Co5Ag3 (Cmmm) / PBEsol / ρ 10.05 g/cm³ / ⟨dNN⟩ 2.576 Å / lattice constant a 7.463 Å / b 7.536 Å / c-axis lattice parameter 3.634 Å / average nearest-neighbor distance around Co (CN = 12) 2.618 Å
BaMgGa (P4/nmm) / r²SCAN / average volume per atom 30.5 Å³ per atom
Ta5Nb2Ni6, (10-11) film, about 8 Å thick (on the ordered crystal's own axes) / HSE06 / E_vac − EF 4.30 eV
fluorite-type PtSn2, substitutional calcium impurity at the platinum site, 1 in 8 / HSE06 (remark: doubtful) / substitutional energy 3.12 eV
SrPt2InSb (P21/m), (010) surface, 9.0 Å film / PBEsol / surface energy per unit area 0.86 J/m^2
Ni5Ga6 (Immm), (001) slab, 11.9 Å film / GAM / density of states N(E) averaged over approximately EF ± 0.2 eV 0.449 states/eV per atom
TaIrCuNi3 (R3m) / LAK (remark: doubtful: it includes the strain energy of another functional's geometry) / ΔH_mix relative to TaIrCu4 (F-43m) and TaIrNi4 (F-43m) 15.11 meV per atom
MgCd2Hg2S5 (Imm2), neutral vacancy on the cadmium sublattice (site 2 of 2), 30-atom cell, from the pure elements / r²SCAN / formation enthalpy 4.42 eV
Ba5LaO6 (C2/m), neutral vacancy on the barium sublattice (site 3 of 3), 36-atom cell, from the pure elements / HSE06 (remark: doubtful: it includes the strain energy of another functional's geometry) / formation enthalpy 0.55 eV
Nb2CoIr (Pmn21) / PBEsol / theoretical band gap 0.00 eV
CaIrFeGe2 (I-4m2), (100) slab, 8.1 Å film / HSE06 / density of states N(E) averaged over approximately EF ± 0.2 eV 0.307 states/eV per atom / spin polarisation of the electronic states near the Fermi level 23.82 % / largest atomic spin magnetic moment 3.016 μ_B
NbMo3Cu2Al6 (P3m1) / PET-OMat-S (machine-learned potential) / GH 89.15 GPa / modulus of elasticity (Hill average) 223.4 GPa / largest normal-mode wavenumber at the simulation cell's Brillouin-zone center 550.4 cm^-1 / ΔH_mix relative to Nb2CuAl3 (P63/mmc) and Mo2CuAl3 (P63/mmc) 1.514 meV per atom / Poisson's ratio from the Hill-averaged bulk and shear moduli 0.253 / longitudinal wave velocity of the polycrystalline aggregate 6.503 km/s
La5Si2Sb (Fmmm), neutral Sb-on-Si antisite (site 2 of 2), 32-atom cell, from the pure elements / r2SCAN+SOC (remark: doubtful: it includes the strain energy of another functional's geometry) / formation enthalpy -0.94 eV
LaPd2Ga (P63/mmc), (10-10) slab, 11.4 Å film / r2SCAN+SOC / theoretical band gap 0.00 eV
BaAuZnIn (R3m), substitutional cadmium impurity at the indium site, 1 in 8 / HSE03 / density of states N(E) averaged over approximately EF ± 0.4 eV 0.577 states/eV per atom
PtTe2 (C2/m), 2D sheet, 1 layer / HSE06+BSE / lowest direct exciton binding energy 0.338 eV / energy of the first bright exciton 1.127 eV
ScNiSn (F-43m), (110) slab, 6.5 Å film / LDA / density of states N(E) averaged over approximately EF ± 0.2 eV 0.998 states/eV per atom
Nb3V4Sn2 (P-3m1) / SG4 / density of states N(E) averaged over approximately EF ± 0.2 eV 1.140 states/eV per atom
Sr3P2 (P-3m1) / PBEsol / average volume per atom 29.4 Å³ per atom
Ba3ZrRu2O9 (P63/mmc), substitutional chlorine impurity at the oxygen site (next to 2 Ru), 1 in 18 / r²SCAN / density of states N(E) averaged over approximately EF ± 0.4 eV 0.424 states/eV per atom
Ti2NbIn (Fm-3m) / vdW-DF-cx (remark: doubtful: it includes the strain energy of another functional's geometry) / E_form -0.13 eV per atom
Ir5AuZn6 (Immm), neutral gold on the iridium site (site 3 of 3), 24-atom cell, from the pure elements / PBEsol / formation enthalpy -0.29 eV
Pt2AgCuAl4 (Pmm2), substitutional germanium impurity at the aluminum site (site 4 of 4), 1 in 16 / r²SCAN / substitutional energy 1.35 eV
Sc2GaAl2N5 (Imm2), neutral vacancy on the gallium sublattice, 50-atom cell, from the pure elements / HSE06 / formation enthalpy 7.54 eV